Simulation summary

Formula & Symmetry & Theory & Elastic Debye temperature θ$_D$ [K] & experiment \\
\hline
RbLiO & P63/mmc & optB88-vdW & 372.6 & - \\
Co & Fm-3m & LDA & 562.2 & Debye temperature 410 K (cubic) \\
BAl$_3$P$_2$As$_2$ & No. 25 & GFN1-xTB (tight binding) & 424.8 & - \\
Al5P3AsSb & R3m & PET-OMAD-S (machine-learned potential) & 392.1 & - \\